DFT results

## one Al atom on free-standing monolayer h-BN with a single B vacancy, at 4% biaxial tension, where it lands, in a periodic sheet of 71 atoms
HSE06+rVV10 on r²SCAN+rVV10 geometries results
highest filled level relative to the vacuum (on the atom's side): -6.66 eV
lowest empty level relative to the vacuum (on the atom's side): -1.17 eV

## isolated K⁰–As⁰ atom pair, lowest electronic state found, relative to the separate atoms
scalar-relativistic ωB97M-V results
remark: not checked against measurements
interaction energy (1.1 Å apart): 74.80 eV
interaction energy (1.2 Å apart): 49.45 eV
interaction energy (1.3 Å apart): 32.81 eV
interaction energy (1.4 Å apart): 21.94 eV
interaction energy (1.5 Å apart): 14.83 eV
interaction energy (1.6 Å apart): 10.13 eV

## isolated Ti⁰–Hg⁰ atom pair, lowest electronic state found, the interaction energy over the bare nuclei's repulsion
scalar-relativistic r²SCAN results
remark: not checked against measurements; r2SCAN's free Ti atom has a configuration that isn't the lowest in CCSD(T)
screening function (1.6 Å apart): 0.000970
screening function (1.8 Å apart): 0.000488
screening function (2 Å apart): 0.000221
screening function (2.2 Å apart): 7.58e-05
screening function (2.4 Å apart): 6.37e-08
screening function (2.6 Å apart): -3.53e-05

## CH3N(CH3)CH2CHN(CH3)CH3(a) → CH3N(CH3)CH2CHN(CH2)CH3(a) + H(a) on the Si-terminated (111) face of NiSi2
harmonic transition-state theory on rev-vdW-DF2 results
remark: this method missed its lab check on barriers
log10 of the forward rate constant in s⁻¹ (200 °C): 3.1
log10 of the forward rate constant in s⁻¹ (300 °C): 4.8
log10 of the forward rate constant in s⁻¹ (400 °C): 6.0
log10 of the backward rate constant in s⁻¹ (300 °C, per site at unit coverages): 5.3

## IGZO (InGaZnO4) (P2/m), defect pair of the oxygen self-interstitial and a silicon-for-gallium substitution, Ga and Zn ordered in rows, charge 0, spin 1/2, about C1 symmetry, nucleus: O with 1 Si at 1.70 Å and 1 Zn at 1.93 Å, part of the defect and with the most spin
HSE06 results
remark: this charge is never the stable one
principal ¹⁷O hyperfine value (smallest in size): 35.8 MHz
principal ¹⁷O hyperfine value (middle in size): 36.2 MHz
principal ¹⁷O hyperfine value (largest in size): -226 MHz
core-polarization part of the isotropic ¹⁷O hyperfine coupling: 74.7 MHz

## monoclinic (P21/c) ZrO2 with Ge on 6.25% of the cation sites, clamped to the polar phase's (001) plane at +1% biaxial strain, in its own lowest orientation, one quasi-random Zr30Ge2O64 cell
r2SCAN results
remark: not checked against measurements
energy relative to the polar Pca21 film: -45.8 meV per formula unit

## diamond cubic silicon (Fd-3m), tellurium at a substitutional site, charge +1, 1 unpaired electron, no free-carrier scattering, 1e20 defects/cm³
r²SCAN + T-matrix and Boltzmann transport results
remark: this method missed its lab check on dopants that give free carriers; leaves out scattering by the defect's spin or reorientation; sensitive to a small gap between the defect's levels
mean phonon-defect scattering rate (1 THz): 0.66 ns⁻¹
mean phonon-defect scattering rate (1.5 THz): 5.4 ns⁻¹
mean phonon-defect scattering rate (2 THz): 61 ns⁻¹
mean phonon-defect scattering rate (3 THz): 130 ns⁻¹
mean phonon-defect scattering rate (4 THz): 120 ns⁻¹
mean phonon-defect scattering rate (6 THz): 120 ns⁻¹

## Ir(hfac)(CO) adsorbed on Ir(211), hfac: hexafluoroacetylacetonate
optB88-vdW//rev-vdW-DF2 results
remark: the same calculation in rev-vdW-DF2 missed its lab check
formation energy (against Ir(s), CH4(g), H2O(g), HF(g) and H2(g)): 8.51 eV

## the gas-phase dissociation Ti(MeCp)Br3⁻ → Ti(MeCp)Br2⁻ + Br
ωB97M-V//ωB97X-D3(BJ) results
remark: not checked against measurements; far from the other functionals
dissociation energy at 0 K: 3.54 eV

## isolated O⁰–Ca⁰ atom pair, lowest electronic state found, head-on collision, by centre-of-mass energy
scalar-relativistic Hartree-Fock results
remark: not checked against measurements
distance of closest approach (at 3 eV): 1.423 Å
distance of closest approach (at 10 eV): 1.214 Å
distance of closest approach (at 30 eV): 0.981 Å
distance of closest approach (at 100 eV): 0.751 Å
distance of closest approach (at 300 eV): 0.562 Å
distance of closest approach (at 1000 eV): 0.3554 Å

## Ru(0001), with a quarter layer of O in hcp hollows (2×2), Si atom (in Cl2Si; bonded to 2 Cl, and to O and Ru of the surface) of reacted SiCl4 (split into Cl2Si (on O and Ru) and 2 × Cl (on Ru)), coverage 0.99 per nm²
r²SCAN+rVV10 results
remark: other products may be lower
shortest bond length Si-Cl: 2.04 Å
longest bond length Si-Cl: 2.21 Å
bond length Si-O (to the surface): 1.65 Å
bond length Si-Ru (to the surface): 2.32 Å
height above the adsorbate-free surface's top heavy atom: 0.9 Å

## Mo (110), bare, reaction [C2H5O]* + Ru(EtCp)2 → EtCp* + [C2H5O]Ru(EtCp) (Ru(EtCp)2 = bis(ethylcyclopentadienyl)ruthenium) at a full inhibitor layer of ethanol (bound by EtOH → C2H5O* + ½ H2; 5.9 per nm²), less one molecule per cell,, 1.54 nm² cell, gas at 10 Pa
transition-state theory on rev-vdW-DF2//r²SCAN+rVV10 results
remark: not checked against measurements; a lower path may exist; from a constrained structure, not a true saddle; the reference layer relaxed to a lower form; with estimated vibrations
log10 of the rate constant of the reaction from the adsorbed state in s⁻¹ (250 °C): -27.8

## gas-phase ion-pair formation e⁻ + tBuNHNH2 → (CH3)2CNHNH2⁺ + CH3⁻ + e⁻, parent molecule: tert-butylhydrazine
CCSD(T)//ωB97X-D3(BJ) results
remark: not checked against measurements
thermochemical threshold energy at 0 K: 8.56 eV

## aluminum (Al) (Fm-3m), brittle cleavage along a (111) sheet of Pd solutes occupying Al lattice sites, 3.63 Pd per nm² or 1 per 4 primitive cells of the plane, neutral cell, cut between atomic planes 2.30 Å apart
RPBE on rescaled r²SCAN geometries results
remark: the same calculation in r2SCAN missed its lab check
change in the relaxed work of separation per Pd atom (its segregation energy from the crystal to the new surface, negative if it embrittles): -0.08 eV
relative change in the relaxed work of separation (from the pure crystal's): -3.0 %

## Si0.5Ge0.5(100)-(2×1):H surface with one H bonded to each dimer atom, recoil ejection of GeH from the surface, kick 25° from the outward normal at a random open azimuth to the group GeH as a whole, which has 2 Ge-Ge and 1 Ge-Si bonds to the surface and whose Ge lies 1.45 Å below the highest atom, 1.22 nm² cell at 0 K, one trajectory after a recoil of 8.49 eV
r²SCAN molecular dynamics results
force pulling the GeH back (at 156.62 fs): 0.25 eV/Å
force pulling the GeH back (at 196.4 fs): 0.14 eV/Å

## cadmium selenide (CdSe) (F-43m), shear displacement of 1/2[1-10] across the (111) slip plane, in the glide set
r2SCAN results
slip vector length: 4.337 Å

## amorphous In-Ga-Zn oxide (In:Ga:Zn = 3:1:2), O atom (bonded to 1 In, 1 Ga and 2 Zn; 2.82 Å from the defect) at interstitial H (charge -1; as H on metal; nearest metals Zn at 1.7 Å, Ga at 1.8 Å, In at 2.6 Å, Ga at 3.2 Å and Zn at 3.2 Å)
r2SCAN results
remark: not checked against measurements; a learned potential made the glass; usually not the lowest form at this charge; without the cell's charged background, about 0.2 eV higher per unit of positive charge; with the core hole its sign may differ
initial-state O 1s binding-energy shift (relative to its element's mean in the defect-free film): -0.10 eV
initial-state O 1s binding-energy shift (relative to the same atom without the defect): -0.04 eV

## HF adsorbed on hydroxylated monoclinic HfO2(001), with 7.6 bridging OH per nm², coverage 0.95 per nm², reacted: split into F (on Hf) and H (on O), 1 F-H bond opened
ωB97M-V//r²SCAN+rVV10 results
remark: not checked against measurements; other products may be lower
reactive adsorption energy from the gas (negative if exothermic): -1.65 eV

## the gas-phase dissociative ionization e⁻ + MoClBr → MoBr⁺ + Cl + 2 e⁻
CCSD(T)//ωB97X-D3(BJ) results
remark: not checked against measurements
thermochemical threshold energy at 0 K: 11.98 eV

## O vacancy with added N near the interface of SiO2 on Si0.5Ge0.5(001) strained to Si, 0.3 Å into the Si0.5Ge0.5 from interface 1
r2SCAN results
remark: one site in one model; not checked against measurements
binding energy (positive if bound) relative to a free N atom (charge 0 before and after): 5.88 eV
binding energy (positive if bound) relative to a free N atom (Fermi level at the VBM of Si0.5Ge0.5): 6.23 eV
binding energy (positive if bound) relative to a free N atom (Fermi level at mid-gap of Si0.5Ge0.5): 6.44 eV
binding energy (positive if bound) relative to a free N atom (Fermi level at the CBM of Si0.5Ge0.5): 6.65 eV

## Sc(cyclo[C(CH2)CHCHCHCH]) adsorbed on Al/Sc-terminated Al3Sc(111)
r²SCAN+rVV10//rev-vdW-DF2 results
remark: the same calculation in rev-vdW-DF2 missed its lab check
formation energy (against Sc(s), CH4(g) and H2(g)): 5.23 eV

## transition state of the gas-phase silylation ScCp2Cl + SiH4 → Sc(SiH3)Cp2 + HCl, singlet path
ωB97X-D3(BJ) results
magnitude of the imaginary frequency: 369 cm-1
total Hirshfeld charge on the first reactant's atoms: 0.16 e

## a 2-atom Al cluster on monolayer WSe2, lowest form found, unreacted with the surface
r²SCAN+rVV10 results
remark: this method missed its lab check; the program warned about an electronic state
binding energy per atom against isolated adatoms (positive if bound): 0.41 eV
energy to detach one atom as an isolated adatom: 0.82 eV

## fully strained (unrelaxed in-plane) epitaxial W layer on Au(111)
r²SCAN+rVV10 results
lower principal misfit strain (positive if stretched) (against its own bcc (110)): -8.3 %
higher principal misfit strain (positive if stretched) (against its own bcc (110)): 12.3 %
biaxial misfit strain (positive if stretched) (against fcc (111) at the same volume per atom): 2.9 %